- TaTlO$_3$ in Fd-3m, temperature: 1200: PET-MAD corrected by r2SCAN, by heating in classical dynamics temperature of its mean structure's first change of symmetry in dynamics under a potential corrected by DFT 112 K
- TaLaO$_4$ in Cmc2$_1$, temperature: 1200: PET-MAD corrected by r2SCAN, by heating in classical dynamics temperature of its mean structure's first change of symmetry in dynamics under a potential corrected by DFT 450 K
- Sc$_4$Ba$_3$O$_9$ in R-3m, temperature: 1200: PET-MAD corrected by r2SCAN, by heating in classical dynamics temperature of its mean structure's first change of symmetry in dynamics under a potential corrected by DFT 338 K
- Er$_4$Ba$_3$O$_9$ in R32: PET-OMat corrected by r2SCAN, by heating in classical dynamics temperature of its mean structure's first change of symmetry in dynamics under a potential corrected by DFT 112 K
- Ba2NdNbO6 in C2/m: PET-OMat corrected by r2SCAN, by heating in classical dynamics temperature of its mean structure's first change of symmetry in dynamics under a potential corrected by DFT 262 K
- LaReO$_8$S in I-4m2, temperature: 1200: PET-MAD corrected by r2SCAN, by heating in classical dynamics temperature of its mean structure's first change of symmetry in dynamics under a potential corrected by DFT 338 K
- MgV2O6 in I4/mmm, temperature: 800: PET-OMAD corrected by PBEsol, by heating in classical dynamics temperature of its mean structure's first change of symmetry in dynamics under a potential corrected by DFT 75 K
- WVTlO$_6$ in Ima2, temperature: 1200: PET-MAD corrected by r2SCAN, by heating in classical dynamics temperature of its mean structure's first change of symmetry in dynamics under a potential corrected by DFT 262 K
- alpha-quartz-type AlPO$_4$: PET-MAD corrected by r2SCAN, by heating in classical dynamics temperature of its mean structure's first change of symmetry in dynamics under a potential corrected by DFT 712 K